diffusion of the Co vacancy along the coincidence interface of B20 CoSi(001) with N-terminated TiN(111) (lattices matched 6:15 by surface cells, in-plane rotation 0°, TiN lattice strained to fit by 1.5% and -2.4%) was studied in RPBE (remark: the same calculation in r2SCAN missed its lab check; an idealized interface; not relaxed in its magnetic state; the interface was relaxed in a higher electronic state), where its segregation energy from the same defect in bulk CoSi (negative if bound) equals -0.75 eV.